DFT results

Calculations on an O atom (bonded to 3 In and 1 Ga; 2.95 Å from the defect) at interstitial H (charge +1; as a hydroxyl; nearest metals Ga at 2.3 Å, In at 2.5 Å, Ga at 2.5 Å, Zn at 2.6 Å and Ga at 2.7 Å) in a-InGaZnO4 (cooling rate 270 K/ps) with LAK on r²SCAN geometries (remark: such values missed their lab check; a learned potential made the glass) yield a ¹⁷O NMR quadrupolar coupling parameter C_Q of -2.27 MHz.